First-principles data

Task: estimate the LAK result for GaAlNSb [P2/m] (remark: doubtful: it includes the strain energy of another functional's geometry).
Answer: energy of formation -0.13 eV/atom

Q: What does mBEEF give for AsSeO [I4/mmm]?
A: The energy of formation is -0.31 eV/atom.

Task: estimate the RPA@r²SCAN result for NaAuF4 [P4/mmm].
Answer: energy of formation -1.26 eV/atom

Task: estimate the GGA-PBEsol result for Ru5Ir2Ni [R-3m].
Answer: energy of formation 0.41 eV/atom